Simulation summary

OH-terminated Cu₂O(100) (5.6 bridging groups per nm², a model for native Cu oxide) relative to OH-terminated amorphous SiO₂ (4.1 groups per nm²), initial uptake of MoCl5 after the inhibitor acetic acid (100 Pa; a layer with a one-molecule gap in each cell wherever it stays), precursor partial pressure 10 Pa
functional: transition-state theory on HSE06-D3(BJ)//r2SCAN+rVV10 (no better than guessing on published processes)
remark: r2SCAN+rVV10 missed its lab check on sticking probabilities; first steps on ideal surfaces, not a film's selectivity; one patch of a glass that a learned potential made; the slab has a lower form; this approach missed its lab check on selectivity; uptake on oxidised Cu may be too high
log₁₀(r(oxidised Cu)/r(SiO₂)), T = 250 °C: 5.5